First-principles data

According to r²SCAN+rVV10, the reaction PH3(g) → PH2* + H* (dissociative adsorption) at the two atoms of one dimer (bare Ge and bare Ge) on clean strained Ge(001)-(2×1), ε_∥ = +1.5% (A = 2.64 nm² per surface cell) has a ΔZPE‡ (transition state minus adsorbed state) of -0.11 eV, a difference in zero-point energy between the transition state and the separated reactants of -0.02 eV, a ZPE contribution to the adsorption energy of the precursor state before reaction of 0.09 eV and a change in zero-point energy from the separated reactants to the product of 0.04 eV.

At the r²SCAN+rVV10 level, a surface N atom (bonded to H and Si, and to Si of the adsorbate; accepting an H bond from N, donating an H bond to N; level with the adsorbate-free surface's top heavy atom) beside the adsorbed product of the step N-H* + SiMe3Cl → N-SiMe3* + HCl on β-Si3N4(0001) with 6.0 NH2 and 6.0 NH per nm² (coverage 0.67 per nm²) (remark: the product may have lower forms) shows an internuclear distance of the nitrogen-hydrogen bond of 1.03 Å, an internuclear distance of the nitrogen-silicon bond of 1.72 Å, a d(N–Si_ads) of 1.72 Å, a d(H···A) of the H-bond accepted from N of 2.39 Å and a H-bond distance between its own H and the accepting N atom of 1.91 Å.

At the r²SCAN-D4//PBE0-D3(BJ) level, the gas-phase reaction TeF2 + H2O → TeF(OH) + HF (remark: not checked against measurements; the saddle lies below the separated products; the barrier from the reactants' complex may be much higher) shows a single-step enthalpy of the transition state relative to separated reactants at 298 K of 3.5 kJ mol⁻¹.

According to rev-vdW-DF2, CHCHCHCCHO* + O* -> CCHCHCCHO* + OH* on Ir (111) (remark: not checked against measurements) has a reaction energy with each species adsorbed separately of 0.25 eV.

At the r²SCAN+rVV10 level, the reaction Nb-O + H2O → Nb-OH + H-O of one molecule with one Nb-O bond in Nb2O5 (amorphous) (at one 1.86 Å bond picked for a low transition state and for a low product, with the attacked Nb bonded to 5 O, and the leaving O to 2 Nb at an angle of 110° to the bond, at the transition state) (remark: a learned potential made the glass; other bonds change too; the attacked bond doesn't fully break) shows an atoms-in-molecules (AIM) charge on the Nb undergoing attack of 2.82 e, a QTAIM charge of the leaving O atom of -1.16 e, a net atomic charge of the molecule's O from Bader analysis of -1.31 e and a q_Bader(transferred H) of 0.63 e.

According to optB88-vdW//r²SCAN+rVV10, the reaction C5H13O2Si* → C3H7* + C2H6O2Si* at a full inhibitor layer of trimethoxy(propyl)silane (bound by Si(nPr)(OMe)3 → SiC5H13O2* + CH3O*; 1.3 per nm²) on bare TiSi2(001) in the C54 phase (A = 1.57 nm² per cell) (remark: r2SCAN+rVV10 missed its lab check on layers' densities and losses; the slab has a lower form) has an E_a of 1.88 eV.

At the r²SCAN + a Boltzmann size-effect model level, LaNi2Si (space group R-3m) ((10-11) single crystal, transport along [-12-10], fully diffuse surface scattering (p = 0)) (remark: not checked against measurements; its bulk resistivity comes from a calculation that missed its lab check) shows an electrical resistivity at T = 295 K for a square cross-section interconnect line with 5 nm width of 27.9 micro-ohm cm, an electrical resistivity at T = 295 K for a square cross-section interconnect line with 10 nm width of 19.8 micro-ohm cm and an electrical resistivity at T = 295 K for a square cross-section interconnect line with 20 nm width of 15.8 micro-ohm cm.

At the LAK on r²SCAN geometries level, a Zn atom (bonded to 4 O at 1.94 to 2.12 Å) in a-InGaZnO (In:Ga:Zn = 1:1:4) (non-defective cell, melt-quench realization 3) (remark: such values missed their lab check; a learned potential made the glass) shows a C_Q(⁶⁷Zn) of -18.4 MHz.

At the optB88-vdW//rev-vdW-DF2 level, SiF2I* dissociation to SiF2* + I* on the NiSi(111) surface exposing both Ni and Si (remark: the same calculation in rev-vdW-DF2 missed its lab check) shows an energy barrier for the surface reaction from the adsorbed initial state of 0.19 eV.

According to HSE06, phosphorus replacing selenium in wurtzite CdSe (space group P63mc) (remark: spin-orbit coupling matters here, and is left out; a lower state may be missing; a charge may not be stable; not checked against measurements) has a charge-state transition level (+1/0) referenced to the VBM of 0.32 eV, a donor ionization energy (+1/0) of 1.27 eV, an acceptor ionization energy (0/-1) of 0.46 eV and a charge-state transition level (0/-1) under the CBM of 1.12 eV. In experiments on CdSe (P63mc), the defect level above the valence band is 120 meV, or 0.12 eV (for P, acceptor).

According to HSE06-D3(BJ)//r²SCAN+rVV10, the reaction O-H* + HfCp2Me2 → O-Hf(C5H5)2Me* + CH4 (HfCp2Me2 = bis(cyclopentadienyl)dimethylhafnium) at a full inhibitor layer of (dimethylamino)trimethylsilane (bound by SiMe3(NMe2) + H* → SiC3H9* + C2H7N; 2.8 per nm²), less one molecule per cell, on amorphous SiO2 with 4.1 OH/nm² (A = 1.45 nm² per cell) (remark: not checked against measurements; one patch of a glass that a learned potential made; the slab has a lower form) has an E_TS relative to the separated reactants of 0.29 eV, a barrier height measured from the adsorbed state of 1.15 eV, a TS energy on the inhibited surface relative to that on the uninhibited surface, each at its best site of 1.13 eV, a reaction energy from the separated reactants to the adsorbed products of -1.70 eV and a ΔE, separated reactants → separated products of -1.64 eV.

According to harmonic transition-state theory on rev-vdW-DF2, Al(N(CH3)2)2(C5H5)* → Al(N(CH3)2)(C5H5)* + N(CH3)2* on RhAl(110) (Al/Rh termination) (remark: this method missed its lab check on barriers) has a lg(k_fwd/s⁻¹) at 200 °C of 5.9, a lg(k_fwd/s⁻¹) at 300 °C of 7.5, a lg(k_fwd/s⁻¹) at 400 °C of 8.6, a base-10 logarithm of the per-site reverse rate constant in s⁻¹ at 300 °C and unit coverages of 5.3 and a log10 of the reactive sticking coefficient at 300 °C of 0.0.